Calculated properties

compound & symmetry & case & theory & result & observed \\
\hline
cupric tungstate & P2$_{1}$ & - & r2SCAN & E$_{f}$ -1.71 eV per atom & CuWO4 (P-1): formation enthalpy = -1105 kJ/mol, or -1.9088 eV/atom (298 K) \\
BaZrN2 & R-3m & no spin & r2SCAN & V/N 15.9 Å³/atom & - \\
Ti$_{4}$CdZn & P4/mmm & - & PBE & theoretical density 5.89 g/cc; signed distance to the hull of all other phases (positive above) 4 meV per atom; E$_{coh}$ 3.94 eV per atom; DOS at the Fermi level 1.02 per eV per atom & - \\
rubidium metatitanate & Cmce & - & an optimally tuned hybrid (PBE-based, with a spin-orbit correction) & calculated energy difference ΔE$_{g}$ between the smallest direct and fundamental band gaps using the optimally tuned (OT) hybrid 0.02 eV & - \\
KAgMnF$_{7}$ & R3 & - & r2SCAN+U & V/N 13.9 Å³/atom & - \\
BaCd2Sb2 & I4/mmm & - & HSEsol & theoretical density 6.72 g/cc; signed distance to the hull of all other phases (positive above) 54 meV per atom & - \\
Mg$_{3}$Be$_{2}$Te$_{5}$ & P2$_{1}$ & - & r2SCAN+rVV10 & theoretical density 4.23 g/cc; signed distance to the hull of all other phases (positive above) 37 meV per atom; E$_{coh}$ 3.34 eV per atom & - \\
calcite-type vanadium(III) borate & - & - & PBE & DOS at the Fermi level 0.39 per eV per atom & - \\
LiCuO$_{2}$ & R-3m & - & HSE06+D3 & maximum on-site magnetic moment 1.09 μ_B; spontaneous magnetization 0.00 T; min(E$_{non}$-FM) − E$_{FM}$ -6 meV per magnetic atom & - \\
Heusler ScCu$_{2}$In & - & - & r2SCAN & shear modulus 52 GPa; Young's modulus of elasticity 135 GPa & - \\
Ba$_{4}$CrO$_{5}$ & Cmcm & - & r2SCAN+U & V/N 19.6 Å³/atom & - \\
La$_{2}$IrAu & P2$_{1}$/m & - & r2SCAN & V/N 25.9 Å³/atom & - \\
La$_{2}$V$_{2}$O$_{3}$S$_{2}$ & I4/mmm & double counting: following, kelvin: 600 & PBEsol+DMFT at 600 K, paramagnetic & paramagnetic DFT+DMFT gap 1.0 eV; largest long-lived local moment along one axis in paramagnetic DMFT 2.8 μ_B; max. local √⟨m_z²⟩ (DMFT) 2.93 μ_B & - \\
Ag17Te2 & P-1 & - & r2SCAN+rVV10 & magnetic moment per atom 0.00 μ_B/atom & - \\
Zr2Ti3SiSb3 & P63/mcm & - & r2SCAN+rVV10 & magnetic moment per atom 0.00 μ_B/atom & - \\
potassium trifluorochromate(II) & I4/mcm & - & r2SCAN+rVV10 & E$_{f}$ -2.90 eV per atom & - \\
potassium hexafluoroyttrate & Fm-3m & - & HSE06 & calculated bandgap 7.88 eV & - \\
MnCoIrGe & P4/nmm & - & r2SCAN & theoretical density 12.28 g/cc; signed distance to the hull of all other phases (positive above) 7 meV per atom; E$_{coh}$ 5.08 eV per atom; DOS at the Fermi level 0.19 per eV per atom & - \\
Hf$_{2}$Nb$_{2}$N$_{3}$ & R-3m & - & r2SCAN & E$_{f}$ -1.46 eV per atom & - \\
Sc$_{6}$ZnAlO$_{2}$ & Fm-3m & - & PBE & E$_{f}$ -1.44 eV per atom & - \\
Ba2BiSbO6 & R-3 & - & DD-r2SCANH with spin-orbit coupling & calculated bandgap 3.27 eV & - \\
KBe$_{2}$AlF$_{8}$ & C2/m & - & r2SCAN & bulk elastic modulus 30 GPa & - \\
Ca$_{2}$Fe(CN)$_{6}$ & P-31m & - & r2SCAN & E$_{f}$ -0.43 eV per atom & - \\
Ti$_{4}$MoAl$_{4}$ & P2/m & - & r2SCAN & E$_{f}$ -0.39 eV per atom & - \\